Computed values

RbK2MnBr6 (P21/c); r2SCAN+U+rVV10; energy above hull (E_hull) 70 meV per atom; volumetric mass density 3.50 g cm⁻³